DFT results

Compound & Symmetry & Functional & Remark & Result \\
\hline
ZrSiC$_2$ & P4/mmm & SevenNet-l3i5 (machine-learned potential) & doubtful: it relaxed to a cell whose proportions differ from the given one's by over 8% & elastic constant C$_{44}$ 73.55 GPa; polycrystalline Poisson's ratio ν (Hill average) 0.254; isotropic aggregate V$_P$ 8.483 km s⁻¹; polycrystalline transverse sound velocity 4.872 km s⁻¹; Debye temperature from elastic constants 711.8 K \\
Ge3SSeTe & P3m1, #156 & PET-MAD-S 1.6 (machine-learned potential) & doubtful: it relaxed to a cell whose proportions differ from the given one's by over 8% & elastic constant C$_{44}$ 31.87 GPa; polycrystalline Poisson's ratio ν (Hill average) 0.221; isotropic aggregate V$_P$ 3.435 km s⁻¹; polycrystalline transverse sound velocity 2.057 km s⁻¹; Debye temperature from elastic constants 234.2 K \\
NaSi$_5$ & P$\bar{4}$2$_1$m & PET-OMat-S (machine-learned potential) & - & elastic constant C$_{44}$ 36.31 GPa; polycrystalline Poisson's ratio ν (Hill average) 0.227; isotropic aggregate V$_P$ 7.288 km s⁻¹; polycrystalline transverse sound velocity 4.329 km s⁻¹; Debye temperature from elastic constants 541.2 K \\
Sn$_5$SeTe$_4$ & I4/mmm & DFT-PBEsol & - & elastic constant C$_{44}$ 15.46 GPa; polycrystalline Poisson's ratio ν (Hill average) 0.252; isotropic aggregate V$_P$ 3.643 km s⁻¹; polycrystalline transverse sound velocity 2.096 km s⁻¹; Debye temperature from elastic constants 222.7 K \\
TaNb$_5$CN$_5$ & P3m1 & PET-OMAD-S (machine-learned potential) & - & elastic constant C$_{44}$ 186.7 GPa; polycrystalline Poisson's ratio ν (Hill average) 0.300; isotropic aggregate V$_P$ 6.990 km s⁻¹; polycrystalline transverse sound velocity 3.738 km s⁻¹; Debye temperature from elastic constants 565.0 K \\
Ge3S2Se & P-3m1 & optB88-vdW & - & elastic constant C$_{44}$ 62.36 GPa; polycrystalline Poisson's ratio ν (Hill average) 0.206; isotropic aggregate V$_P$ 5.131 km s⁻¹; polycrystalline transverse sound velocity 3.124 km s⁻¹; Debye temperature from elastic constants 370.6 K \\
Al5P4As & I-4 & PET-OMat-S+D3(BJ) (machine-learned potential) & - & elastic constant C$_{44}$ 59.23 GPa; polycrystalline Poisson's ratio ν (Hill average) 0.274; empirical Vickers hardness estimate 6.837 GPa; isotropic aggregate V$_P$ 7.371 km s⁻¹; polycrystalline transverse sound velocity 4.115 km s⁻¹; Debye temperature from elastic constants 496.6 K \\
Sr2AlNbO6 & P4/mmm & MACE-MPA-0 (machine-learned potential) & - & elastic constant C$_{44}$ 103.1 GPa \\
Zn2SeTe & P3m1 & Stillinger-Weber (force field) & - & elastic constant C$_{44}$ 28.30 GPa \\
TaNb2P3 & P-6m2 & DFT (r2SCAN) & - & elastic constant C$_{44}$ 191.0 GPa \\
WMoO$_4$ & P$\bar{6}$m2 & PET-OMat-S+D3(BJ) (machine-learned potential) & - & elastic constant C$_{44}$ 9.15 GPa \\
Al$_2$PAs & P$\bar{4}$m2 & GFN1-xTB (tight binding) & - & elastic constant C$_{44}$ 43.79 GPa; polycrystalline Poisson's ratio ν (Hill average) 0.292; empirical Vickers hardness estimate 5.037 GPa; isotropic aggregate V$_P$ 6.059 km s⁻¹; polycrystalline transverse sound velocity 3.283 km s⁻¹; Debye temperature from elastic constants 392.6 K \\